| Compound | Case | Functional | Remark | Result |
|---|---|---|---|---|
| OH-terminated m-HfO2(001) (7.6 bridging OH nm⁻²) | surface Hf atom (bonded to 6 O, and to O of the adsorbate; 1.1 Å below the adsorbate-free surface's top heavy atom) beside the adsorbed product of the step O-Hf(NEtMe)3* + H2O → O-Hf(NEtMe)2(OH)* + HNEtMe (earlier: Hf(NEtMe)4 binds at O-H and loses NEtMe as HNEtMe), coverage 0.95 × 10¹⁴ cm⁻² | r2SCAN ΔSCF on r2SCAN+rVV10 geometries | its lab check passed, but had no case like this; the product may have lower forms; less sure for a transition metal in a compound | E_B(Hf 4f7/2) − E_B(substrate Hf 4f7/2) -0.10 eV; ΔBE_initial(Hf 4f7/2) vs. substrate peak -0.24 eV; final-state (screening) contribution to the Hf 4f7/2 binding energy shift from the substrate line 0.14 eV |
| OH-terminated amorphous SiO2 (4.1 OH nm⁻²) | Hf atom (in ClHHfO; bonded to O and Cl, and to 3 O of the surface) of the adsorbed product of the step (O)2HfCl2* + H2O → (O)2HfCl(OH)* + HCl (earlier: HfCl4 binds at O-H and loses Cl as HCl, then the grafted group loses Cl as HCl to another O-H), coverage 0.69 × 10¹⁴ cm⁻² | r2SCAN ΔSCF on r2SCAN+rVV10 geometries | not checked against measurements; one small patch, and a learned potential made the glass; the surface is metastable, as it has a lower form; the product may have lower forms; less sure for a transition metal in a compound | Hf 4f7/2 CLS relative to Hf coordinated to 4 Cl in an isolated HfCl4 molecule -1.19 eV; initial-state Hf 4f7/2 chemical shift referenced to Hf bonded to 4 Cl atoms in the free HfCl4 molecule -0.95 eV; screening contribution to the Hf 4f7/2 binding energy shift with respect to Hf bound to 4 Cl atoms in gaseous HfCl4 -0.24 eV |